formula, case, method, remark, total electron-impact ionization cross section at 10 eV [Å²], total electron-impact ionization cross section at 12 eV [Å²], total electron-impact ionization cross section at 15 eV [Å²], total electron-impact ionization cross section at 20 eV [Å²], total electron-impact ionization cross section at 30 eV [Å²], total electron-impact ionization cross section at 50 eV [Å²]
gaseous FeH(CO), name: carbonylhydridoiron, binary-encounter-Bethe (BEB) theory on Hartree-Fock orbitals with an ωB97M-V threshold, not checked against measurements; Hartree-Fock's electronic state may differ from DFT's, 0.116, 0.373, 1.00, 2.18, 4.09, 5.71
gaseous B(allyl)Cl2, name: (allyl)dichloroborane, binary-encounter-Bethe (BEB) theory on Hartree-Fock orbitals with an ωB97M-V threshold, not checked against measurements, 0.0342, 0.342, 1.57, 4.81, 9.67, 13.8
gaseous TiCpCl2, name: dichloro(cyclopentadienyl)titanium, binary-encounter-Bethe (BEB) theory on Hartree-Fock orbitals with an ωB97M-V threshold, not checked against measurements; Hartree-Fock's electronic state may differ from DFT's, 0.453, 1.09, 3.27, 7.57, 13.6, 18.6
gaseous B(NHMe)3, name: tris(methylamino)borane, binary-encounter-Bethe (BEB) theory on Hartree-Fock orbitals with an ωB97M-V threshold, not checked against measurements, 0.618, 1.34, 2.66, 6.15, 11.6, 16.4
gaseous Si(iPr)F2, name: difluoro(isopropyl)silicon, binary-encounter-Bethe (BEB) theory on Hartree-Fock orbitals with an ωB97M-V threshold, not checked against measurements, 0.181, 0.397, 1.04, 3.16, 7.12, 10.8
gaseous HfFCl2, name: dichlorofluorohafnium, binary-encounter-Bethe (BEB) theory on Hartree-Fock orbitals with an ωB97M-V threshold, not checked against measurements; Hartree-Fock's electronic state may differ from DFT's, 0.232, 0.466, 1.42, 3.93, 7.30, 10.0
gaseous Pd(OAc)2, name: bis(acetato)palladium, binary-encounter-Bethe (BEB) theory on Hartree-Fock orbitals with an ωB97M-V threshold, not checked against measurements; Hartree-Fock's electronic state may differ from DFT's, 0.0582, 0.397, 1.28, 4.39, 10.1, 15.8
gaseous SiCl2(OtBu), name: (tert-butoxo)dichlorosilicon, binary-encounter-Bethe (BEB) theory on Hartree-Fock orbitals with an ωB97M-V threshold, not checked against measurements, 0.226, 0.463, 1.83, 6.19, 12.8, 18.6
gaseous GaCl2, name: gallium dichloride, binary-encounter-Bethe (BEB) theory on Hartree-Fock orbitals with an ωB97M-V threshold, not checked against measurements, 0.0611, 0.246, 1.31, 3.61, 6.44, 8.65
gaseous Co(SiCl3)(CO)3, name: tricarbonyl(trichlorosilyl)cobalt, binary-encounter-Bethe (BEB) theory on Hartree-Fock orbitals with an ωB97M-V threshold, not checked against measurements; its ionization threshold is unsure; Hartree-Fock's electronic state may differ from DFT's, 0.350, 0.748, 2.16, 5.70, 12.2, 18.4
gaseous SnMe3(SiMe3), name: trimethyl(trimethylsilyl)tin, binary-encounter-Bethe (BEB) theory on Hartree-Fock orbitals with an ωB97M-V threshold, not checked against measurements, 0.422, 1.40, 3.57, 9.70, 17.9, 24.2
gaseous InEt3, name: triethylindium, binary-encounter-Bethe (BEB) theory on Hartree-Fock orbitals with an ωB97M-V threshold, not checked against measurements, 0.656, 1.43, 3.38, 8.14, 14.8, 20.4
gaseous SeCl(NH2), name: amidochloroselenium, binary-encounter-Bethe (BEB) theory on Hartree-Fock orbitals with an ωB97M-V threshold, not checked against measurements, 0.189, 0.634, 1.88, 4.09, 7.02, 9.29
gaseous CH3, name: methyl radical, binary-encounter-Bethe (BEB) theory on Hartree-Fock orbitals with an ωB97M-V threshold, not checked against measurements, 0.0217, 0.174, 0.380, 1.06, 2.10, 2.97
gaseous InCl2(NHtBu), name: (tert-butylamido)dichloroindium, binary-encounter-Bethe (BEB) theory on Hartree-Fock orbitals with an ωB97M-V threshold, not checked against measurements, 0.135, 0.423, 2.34, 7.24, 14.2, 20.4
gaseous Pd(allyl)F, name: (allyl)fluoropalladium, binary-encounter-Bethe (BEB) theory on Hartree-Fock orbitals with an ωB97M-V threshold, not checked against measurements; Hartree-Fock's electronic state may differ from DFT's, 0.0888, 0.333, 1.28, 3.66, 7.58, 11.3
gaseous NbOF2, name: difluorooxoniobium, binary-encounter-Bethe (BEB) theory on Hartree-Fock orbitals with an ωB97M-V threshold, not checked against measurements; Hartree-Fock's electronic state may differ from DFT's, 0.0551, 0.195, 0.453, 1.45, 3.54, 5.62
gaseous SnH2(CF3), name: dihydrido(trifluoromethyl)tin, binary-encounter-Bethe (BEB) theory on Hartree-Fock orbitals with an ωB97M-V threshold, not checked against measurements, 0.145, 0.409, 1.12, 2.46, 5.06, 7.46
gaseous SnH(vinyl), name: hydrido(vinyl)tin, binary-encounter-Bethe (BEB) theory on Hartree-Fock orbitals with an ωB97M-V threshold, not checked against measurements, 0.510, 1.50, 3.03, 5.30, 8.14, 9.86
gaseous TiCp(NH2)3, name: triamido(cyclopentadienyl)titanium, binary-encounter-Bethe (BEB) theory on Hartree-Fock orbitals with an ωB97M-V threshold, not checked against measurements; Hartree-Fock's electronic state may differ from DFT's, 0.439, 1.68, 3.75, 8.23, 14.9, 20.6
gaseous IrOBr2, name: dibromooxoiridium, binary-encounter-Bethe (BEB) theory on Hartree-Fock orbitals with an ωB97M-V threshold, not checked against measurements; its ionization threshold is unsure; Hartree-Fock's electronic state may differ from DFT's, 0.0226, 0.248, 1.73, 4.74, 8.85, 12.2
gaseous WOS2, name: oxodisulfidotungsten, binary-encounter-Bethe (BEB) theory on Hartree-Fock orbitals with an ωB97M-V threshold, not checked against measurements; Hartree-Fock's electronic state may differ from DFT's, 0.120, 0.796, 2.63, 5.74, 9.56, 12.3
gaseous RuI(CO)2, name: dicarbonyliodoruthenium, binary-encounter-Bethe (BEB) theory on Hartree-Fock orbitals with an ωB97M-V threshold, not checked against measurements; Hartree-Fock's electronic state may differ from DFT's, 0.447, 1.59, 3.64, 6.49, 10.8, 14.1
gaseous MoFCl4, name: tetrachlorofluoromolybdenum, binary-encounter-Bethe (BEB) theory on Hartree-Fock orbitals with an ωB97M-V threshold, not checked against measurements; its ionization threshold is unsure; Hartree-Fock's electronic state may differ from DFT's, 0.0248, 0.318, 1.56, 5.20, 10.6, 15.1